tetragonal Bi2MnCd (P4/nmm, tetragonal) was studied in DFT (PBE), where its D(E) averaged from about 0.2 eV below to about 0.2 eV above E_F equals 0.623 states/eV per atom and its maximum site-projected spin moment equals 3.704 μB.